Simulation summary

monoclinic AlNbO$_{4}$; SevenNet-0 (machine-learned potential); volume 12 Å3/atom